formula, symmetry, case, functional, remark, result, lab value
LaNbS4, "I41/a, No. 88", -, HSE06, -, calculated band gap 2.11 eV, -
SrK2S2, "P-3m1, No. 164", -, DD-r²SCANH, -, calculated smallest direct gap 4.643 eV, -
Sn2TiTe6, "P-3m1, No. 164", -, r²SCAN+D3(BJ), -, density 6.295 g/cm³; mean distance to the nearest neighbour 2.889 Å; lattice constant a 4.027 Å; lattice constant c 19.74 Å; mean distance from the Sn site to its 6 nearest neighbours 2.926 Å, -
RbCaAt3, "P63/mmc, No. 194", -, HLE17, -, calculated band gap 3.40 eV, -
Sn4PbTe5, "I4, No. 79", -, HSE06, -, lowest optical phonon at the zone centre (negative if imaginary) -43.36 cm⁻¹, -
Gd3ScO, "Pm-3m, No. 221", under an applied pressure of 1.5 GPa, HISS, not the ground state, volume 24.2 Å³ per atom, -
CaLaNi, "Cmcm, No. 63", -, PBEsol, -, volume 28.0 Å³ per atom, -
NbCuNi6, "Cmmm, No. 65", (001)-plane biaxial strain: -2%, r2SCAN, -, lowest optical phonon at the zone centre (negative if imaginary) 102.2 cm⁻¹, -
GaAsSSe3, "P1, No. 1", -, HSE06, -, calculated band gap 1.93 eV, -
ordered In0.4Al0.6As0.4Sb0.6, "Imm2, No. 44", -, PET-MAD-S 1.6 (machine-learned potential), -, formation energy -0.32 eV per atom, -
Fe2Co, "P-3m1, No. 164", -, EAM (force field), -, volume 11.5 Å³ per atom, -
Heusler FeCo2Ge, -, -1.2% [110] uniaxial strain, SevenNet-0 (machine-learned potential), -, lowest optical phonon at the zone centre (negative if imaginary) 71.27 cm⁻¹, -
Rh3P3ICl5, "P31m, No. 157", -, MACE-MPA-0+D3(BJ) (machine-learned potential), -, volume 21.7 Å³ per atom, -
TaAs2, "P4/nmm, No. 129", -, PBEsol, -, volume 17.3 Å³ per atom, -
Ca2LaCu, "P4mm, No. 99", -, HSE06, -, formation energy -0.02 eV per atom, -
LiTiRhGe, F-43m, on the lattice of LiHfRhGe, HSE06, -, calculated band gap 1.75 eV, -
TaSi2, "Fddd, No. 70", +4.5% [100]/[001] shear strain, SevenNet-0 (machine-learned potential), -, energy relative to the unstrained cell 5.676 meV/atom; shear stress 2.741 GPa, -
Ag2CuNbTe4, "P-42m, No. 111", -, TASK, -, calculated smallest direct gap 1.738 eV, -
Tl3VSe4, "I-43m, No. 217", -, PBEsol, -, mean electronic relative permittivity 10.08; long-wavelength refractive index (mean over directions) 3.175; birefringence (extraordinary less ordinary index) 0.000, -
HfTiMnNi, P4mm, -, WC, -, density of states within about 0.2 eV of the Fermi level 0.760 states/eV per atom; mean Fermi velocity 3.209 10⁵ m/s, -
ordered ZnSe0.6Te0.4, "R3m, No. 160", -, r2SCAN, -, electron effective mass 0.12 electron masses, -
PbAl2SnO6, "Amm2, No. 38", -, OFR2, -, formation energy -2.12 eV per atom, -
Zr2N2O, "C2/m, No. 12", -, PBEsol, -, calculated smallest direct gap 1.796 eV, -
AgCuCdSiS4, "I-4, No. 82", -, PBEsol, -, formation energy -0.51 eV per atom, -
WMo2C3, "Cm, No. 8", -, PBEsol, -, phonon-limited resistivity at 300 K 8.8 μΩ cm, -
InSb2Te, "P-1, No. 2", (010)-plane biaxial strain: -1%, PBEsol, -, volume 28.9 Å³ per atom, -
PtTe2, "P-3m1, No. 164", -, rVV10, -, density 9.377 g/cm³; mean distance to the nearest neighbour 2.759 Å; lattice constant a 4.123 Å; lattice constant c 5.415 Å; mean distance from the Pt site to its 6 nearest neighbours 2.759 Å, "density 10.16 g/cm³ (moncheite), a = 4.026, c = 5.221 Å (Cd(OH)2 type, 293 K, X-ray powder diffraction)"
AgInSiSe4, "I-4, No. 82", -, PET-MAD-S 1.6 (machine-learned potential), -, volume 26.0 Å³ per atom, -
CmNi2, Fd-3m, -, AM05+SOC, -, magnetic moment 0.00 μB per atom, -
ordered Ti0.5Zr0.5VSi, "I4mm, No. 107", -, r²SCAN+SOC, -, calculated band gap 0.00 eV, -
Sc4RuIr3, "Im-3m, No. 229", -, LDA (VWN), doubtful: it includes the strain energy of another functional's geometry, energy of mixing from ScIr and ScRu in the Pm-3m structure -40.20 meV/atom, -
NaNbTe2, "P-6m2, No. 187", -, r2SCAN, -, volume 25.7 Å³ per atom, -